{"compound": "the gas-phase dissociation MgS⁺ → Mg + S⁺", "method": "ωB97M-V//ωB97X-D3(BJ)", "remark": "not checked against measurements", "D(0 K) [eV]": 4.76}